formula & space group & case & method & remark & result \\
\hline
Re2Al & I4/mmm, no. 139 & interstitial Al (Al_i) & r2SCAN & this method missed its lab check on diffusion in compounds; a lower path may exist & migration barrier (in the basal plane) 0.16 eV; activation energy of diffusion, formation plus migration (in the basal plane, stoichiometric crystal at 300 °C) 7.70 eV; migration barrier counted from the lowest metastable state on its path (in the basal plane) 0.11 eV; migration barrier (along c) 1.25 eV; activation energy of diffusion, formation plus migration (along c, stoichiometric crystal at 300 °C) 8.79 eV; migration barrier counted from the lowest metastable state on its path (along c) 1.20 eV \\
diffusion of the O vacancy in bulk rock-salt MgO & - & Q = +2 & HSE06 & not checked against measurements; no finite-size charge correction & migration barrier 2.17 eV \\
diffusion of the Ti self-interstitial along the coincidence interface of C54 TiSi2(001) with two sheets of graphene & - & matched at 1:4 surface cells, rotated by 0.1°, graphene strained by -2.8% and -3.4%, with a the shortest axis and c the longest & rev-vdW-DF2 & the same calculation in r2SCAN missed its lab check; an idealized interface; the defect's lowest form includes an antisite, and might come apart & migration barrier (along [110]) 2.53 eV; migration barrier (in the plane, perpendicular to [110]) 2.37 eV \\
diffusion of the Al self-interstitial along the Σ9 (221)[1-10] symmetric tilt grain boundary in CsCl-type RuAl & - & - & PBEsol & not checked against measurements; a path might leave an antisite behind; may depend on the cell's width & migration barrier (along [1-10]) 2.63 eV \\
Ti2AlC & P63/mmc, no. 194 & Co diffusion by exchange with a vacancy, on the Al sublattice, in a pair with one Al vacancy & optB86b-vdW on r2SCAN geometries & not checked against measurements; a lower path may be missing; activation energies built on it missed their lab check & migration barrier (within the (001) plane) 0.85 eV; top of the highest hop in which the guest moves (above the lowest guest-vacancy pair) 0.35 eV \\
Ru & - & vacancy-assisted diffusion of substitutional Re on Ru sites, path: the lowest for long-range travel & RPBE & - & migration barrier 2.22 eV \\
TiTaN2 & I41/amd, no. 141 & interstitial Ni (Ni_i) diffusion, alloy with ordered site occupancies & PBEsol on r2SCAN geometries & not checked against measurements & migration barrier (along [100]) 0.83 eV; migration barrier (in all three dimensions) 0.90 eV; solution energy at the highest saddle (against bulk Ni) 6.76 eV \\
Ti3SiC2 & P63/mmc & Cu migration by the interstitial mechanism & HSE06 on r2SCAN geometries & not checked against measurements; a hybrid on so coarse a k-mesh is unreliable in a metal & migration barrier (within the (001) plane) 0.36 eV \\
Zr & P63/mmc, no. 194 & interstitial Co (Co_i) diffusion & RPBE on r2SCAN geometries & not checked against measurements; a lower path may be missing; activation energies built on it missed their lab check & migration barrier (along [001]) 0.35 eV; migration barrier (in all three dimensions) 0.36 eV \\
Si vacancy on Ni/Si-terminated δ-Ni2Si(101) & - & ideal bulk truncation, energetically most favorable termination & r2SCAN & this method missed its lab check on pure metals' adatoms; may include the magnetism of the slab's underside; uses lower magnetic states in which it wasn't relaxed & migration barrier (along [010]) 1.49 eV; activation energy of diffusion, formation plus migration (along [010], stoichiometric crystal at 300 °C) 2.39 eV \\
diffusion of the pair of substitutional S and a vacancy on Rh sites in bulk CsCl-type RhAl & - & - & PBEsol & not checked against measurements & migration barrier 3.43 eV \\
Ti2N & P42/mnm, no. 136 & Si diffusion by exchange with a vacancy, on the Ti sublattice, in a pair with one Ti vacancy & HSE06 on r2SCAN geometries & not checked against measurements; a hybrid on so coarse a k-mesh is unreliable in a metal; activation energies built on it missed their lab check & migration barrier (in all three dimensions) 2.32 eV \\
tetragonal GeO2 & - & interstitial N (N_i) diffusion, path: the lowest for long-range travel, charge -1 & HSE06 & not checked against measurements & migration barrier 2.30 eV; migration volume (positive if pressure raises the barrier) -3.0 Å³; slope of the migration barrier with tensile biaxial strain in the (001) plane 189 meV/%; slope of the migration barrier with tensile strain under uniaxial stress along [100] (minimum over orientations) 27 meV/%; slope of the migration barrier with tensile strain under uniaxial stress along [100] (maximum over orientations) 76 meV/% \\
TiC & Fm-3m, no. 225 & Co diffusion by exchange with a vacancy, on the Ti sublattice, in a pair with one Ti vacancy & PBEsol on r2SCAN geometries & not checked against measurements; an upper bound; a lower path may be missing; activation energies built on it missed their lab check & migration barrier (in all three dimensions) 5.86 eV; top of the highest hop in which the guest moves (above the lowest guest-vacancy pair) 4.19 eV \\
baddeleyite (ZrO2) & - & interstitial K (K_i) diffusion, path: the lowest for long-range travel along one line, charge +1 & PBEsol & not checked against measurements & migration barrier 1.99 eV \\
sphalerite (ZnS) & - & interstitial H (H_i) diffusion, path: the lowest for long-range travel, charge -1 & PBEsol & not checked against measurements & migration barrier 0.99 eV; migration volume (positive if pressure raises the barrier) -0.2 Å³; slope of the migration barrier with tensile biaxial strain in the (001) plane (minimum over orientations) -76 meV/%; slope of the migration barrier with tensile biaxial strain in the (001) plane (maximum over orientations) 39 meV/%; slope of the migration barrier with tensile strain under uniaxial stress along [110] (minimum over orientations) -104 meV/%; slope of the migration barrier with tensile strain under uniaxial stress along [110] (maximum over orientations) 27 meV/% \\
W & Pm-3n, no. 223 & Ru diffusion by exchange with a vacancy, on the W sublattice, in a pair with one W vacancy & RPBE on r2SCAN geometries & not checked against measurements & migration barrier (in all three dimensions) 3.00 eV; top of the highest hop in which the guest moves (above the lowest guest-vacancy pair) 2.94 eV; solute-vacancy binding energy (positive if they attract) 0.19 eV \\
diffusion of the Si self-interstitial along the coincidence interface of B20 CoSi(001) with two sheets of graphene & - & supercell with 4:15 surface unit cells, rotation angle 15°, in-plane strains in graphene of 0.8% and -3% & rev-vdW-DF2 & the same calculation in r2SCAN missed its lab check; an idealized interface; the defect's lowest form includes an antisite, and might come apart; not relaxed in its magnetic state; the interface was relaxed in a higher electronic state & migration barrier (along [100]) 1.18 eV; migration barrier (along [010]) 0.62 eV; migration barrier in the easiest direction minus the bulk's -0.11 eV; migration barrier in the easiest direction minus the bulk's, plus the segregation energy -4.81 eV \\
Al3Ir & P63/mmc, no. 194 & Ir–vacancy pair on the Al sublattice & r2SCAN & this method missed its lab check on diffusion in compounds; a lower path may exist; a lower form of the defect may exist; the crystal distorts easily, so it may depend on the cell & migration barrier (in the basal plane) 1.22 eV; migration barrier counted from the lowest metastable state on its path (in the basal plane) 0.80 eV; migration barrier (along c) 2.47 eV \\
TaSi2 & P6222, no. 180 & interstitial Ge (Ge_i) diffusion & r2SCAN & not checked against measurements & migration barrier (along [001]) 0.90 eV; migration barrier (in all three dimensions) 1.31 eV; solution energy at the highest saddle (against bulk Ge) 5.63 eV; energy of the true interstitial above the lowest form, where it takes a host atom's site 0.40 eV; migration barrier as a true interstitial, never resting on a host atom's site 1.75 eV \\
Nb2N & P-31m, no. 162 & Ni diffusion by exchange with a vacancy, on the Nb sublattice, in a pair with one Nb vacancy & r2SCAN & not checked against measurements; activation energies built on it missed their lab check & migration barrier (within the (001) plane) 2.95 eV; upper bound on the migration barrier (in all three dimensions) 3.07 eV; top of the highest hop in which the guest moves (above the lowest guest-vacancy pair) 1.58 eV \\
diffusion of the Si self-interstitial along the Σ9 (221)[1-10] symmetric tilt grain boundary in fluorite CoSi2 & - & - & PBEsol & not checked against measurements; a path might leave an antisite behind & migration barrier (along [11-4]) 1.50 eV \\
diffusion of the Sc vacancy along the coincidence interface of Al3Sc(111) with N-terminated WC-type TaN(0001) & - & 1:4 lattice match, 0° rotation, strains of -1.6% and -1.6% in TaN & PBEsol & the same calculation in r2SCAN missed its lab check; an idealized interface & migration barrier (along [10-1]) 2.52 eV; migration barrier (along [-12-1]) 2.52 eV; migration barrier in the easiest direction minus the bulk's -1.00 eV; migration barrier in the easiest direction minus the bulk's, plus the segregation energy -1.50 eV \\
silicon adatom on the C49 TiSi2(130) face terminated by both silicon and titanium & - & ideal bulk truncation, energetically most favorable termination & RPBE & the same calculation in r2SCAN missed its lab check on pure metals' adatoms; uses lower magnetic states in which it wasn't relaxed; this ideal face wouldn't be stable in equilibrium & migration barrier (along [001]) 0.16 eV \\